First-principles data

We ran AM05 on a neutral interstitial lithium atom in FrOsF6 (R-3) (24-atom supercell, referenced to the pure elements) (remark: doubtful: it includes the strain energy of another functional's geometry) and found that its defect formation enthalpy ΔHf is -2.55 eV.

When Nb substituting for Ta (15-fold site) in Ta7Ni6 (R-3m) (1 in 28) is calculated with PBEsol, the electronic density of states near the Fermi level (within about 0.4 eV) is 0.929 states/eV per atom.